DFT results

trigonal BiGeSbO₆ [P312, No. 149], beryllium substitutional on bismuth; r2SCAN, against HSE06's band edges; E_A − E_V for Be 0.45 eV; deepest defect energy level (above the VBM or below the CBM, whichever is closer) 0.45 eV